DFT results

| compound | symmetry | case | method | remark | formation enthalpy [eV] |
|---|---|---|---|---|---|
| Al6P3AsSb2 | P3m1 | neutral P-on-As antisite, 48-atom cell, from the pure elements | SevenNet-l3i5 (machine-learned potential) | - | -0.20 |
| triclinic C2MoN2Zr3 | P1 | neutral C-site vacancy (next to 1 Mo and 5 Zr), pure-element reservoirs, 32-atom supercell | PET-MAD-S 1.6 (machine-learned potential) | - | 1.61 |
| tetragonal Hf3Ir2Mn | P4/mmm | neutral B at an interstitial site, pure-element reservoirs, 24-atom supercell | r2SCAN | - | 0.56 |
| Ta5W2VC8 | Cm | neutral C vacancy (next to 3 Ta and 3 W), 48-atom cell, from the pure elements | PBEsol | - | -0.13 |
| trigonal Ba2Sn3Zn6 | P31m | neutral Zn-site vacancy (7-fold site), pure-element reservoirs, 33-atom supercell | HSE06 | doubtful: it includes the strain energy of another functional's geometry | 1.02 |
| monoclinic FMoO4Sc | C2/m | neutral F self-interstitial, pure-element reservoirs, 28-atom supercell | PBEsol | - | -0.15 |
| tetragonal BCo2LaP | I4mm | neutral P-site vacancy, pure-element reservoirs, 25-atom supercell | r2SCAN | - | 3.77 |
| FePdNi6 | P-6m2 | neutral Fe-on-Ni antisite (site 1 of 2), 24-atom cell, from the pure elements | HSE06 | doubtful: it includes the strain energy of another functional's geometry | -1.09 |
| Sr4N2BrI | R-3m | neutral Sr vacancy (site 2 of 2), 32-atom cell, from the pure elements | BEEF-vdW | doubtful: it includes the strain energy of another functional's geometry | 3.94 |
| monoclinic Se2Te | C2 | neutral Te on the Se site, 24-atom simulation cell, Te-rich chemical potentials | LDA | doubtful: it includes the strain energy of another functional's geometry | -0.04 |
| trigonal InN6Sc4Y | P3m1 | neutral N-site vacancy (site 6 of 6), pure-element reservoirs, 36-atom supercell | HSE06 | doubtful: it includes the strain energy of another functional's geometry | 2.30 |
| tetragonal Al4Ir2NiPt | P4mm | neutral Ni on the Ir site (8-fold site), pure-element reservoirs, 32-atom supercell | r2SCAN | - | 0.86 |
| tetragonal LiRbTe | P4/nmm | neutral H at an interstitial site, pure-element reservoirs, 48-atom supercell | r2SCAN+D3(BJ) | - | 1.94 |
| Cd6SSeTe4 | Cm | neutral Cd vacancy (site 5 of 6), 24-atom cell, from the pure elements | SCAN+rVV10 | doubtful: it includes the strain energy of another functional's geometry | 3.14 |
| monoclinic As6La5Y | C2/m | neutral Y self-interstitial, pure-element reservoirs, 36-atom supercell | MS1 | doubtful: it includes the strain energy of another functional's geometry | 2.37 |
| HfZr2Pd4As4 | P1 | neutral Zr interstitial, 33-atom cell, from the pure elements | optB88-vdW | doubtful: it includes the strain energy of another functional's geometry | -1.40 |
| orthorhombic B3N2P | C222 | neutral P on the B site (next to 3 N and 1 P), pure-element reservoirs, 24-atom supercell | LDA | doubtful: it includes the strain energy of another functional's geometry | 3.36 |
| Te8Ti3Zr | - | neutral Zr on the Ti site in a sheet, pure-element reservoirs, 36-atom supercell | r2SCAN+rVV10 | - | -0.60 |
| Sr3VN3 | Cmcm | neutral Sr vacancy (site 2 of 2), 28-atom cell, from the pure elements | PBEsol | - | 3.47 |
| GaAl5Sb6 | R3 | neutral Ga-on-Al antisite (site 2 of 3), 48-atom cell, from the pure elements | r2SCAN+D3(BJ)-ATM+SOC | doubtful: it includes the strain energy of another functional's geometry | 0.07 |
| monoclinic Pb3S2Te3Zn2 | Cm | neutral Pb on the Te site (site 3 of 3), pure-element reservoirs, 30-atom supercell | LDA | doubtful: it includes the strain energy of another functional's geometry | 1.86 |
| monoclinic Cd2MgSeTe2 | C2 | neutral Mg-site vacancy, pure-element reservoirs, 24-atom supercell | LDA | doubtful: it includes the strain energy of another functional's geometry | 3.16 |
| tetragonal Au3Ba2GeSn4 | P-4m2 | neutral Au-site vacancy (5-fold site), pure-element reservoirs, 30-atom supercell | PBEsol | - | 1.35 |
| tetragonal BMg2Pt6 | P4/mmm | neutral Ar at an interstitial site, pure-element reservoirs, 36-atom supercell | HSE06 | doubtful: it includes the strain energy of another functional's geometry | 6.57 |
| LiVF6 | C2/m | neutral F vacancy (site 1 of 2), 32-atom cell, from the pure elements | HSE06 | doubtful: it includes the strain energy of another functional's geometry | 2.24 |
| Bi2Pd | Fm-3m | neutral Pd vacancy, 24-atom cell, Pd-rich | MS-B86bl | doubtful: it includes the strain energy of another functional's geometry | 1.31 |
| monoclinic Se8Sn2TaZr | P2/m | neutral Se-site vacancy (next to 2 Sn and 1 Ta), pure-element reservoirs, 36-atom supercell | HSE06+D3(BJ) | doubtful: it includes the strain energy of another functional's geometry | 1.45 |
| tetragonal Nb2SbTi | P42/mmc | neutral Sb on the Ti site, pure-element reservoirs, 32-atom supercell | PET-OMat-S (machine-learned potential) | - | 0.96 |
| RhPt | P4/nmm | neutral Pt vacancy, 32-atom cell, Rh-rich | r2SCAN+SOC | doubtful: it includes the strain energy of another functional's geometry | 1.14 |
| monoclinic BaO8P2Th | C2/c | neutral Th-site vacancy, pure-element reservoirs, 48-atom supercell | SevenNet-0 (machine-learned potential) | - | 17.47 |
| C14 Nb2Ni3Si | - | neutral Si-site vacancy, pure-element reservoirs, 36-atom supercell | PBEsol | - | 3.96 |
| orthorhombic N4NbTa2V | Pmm2 | neutral Nb on the vanadium site, pure-element reservoirs, 32-atom supercell | PBEsol | - | -0.13 |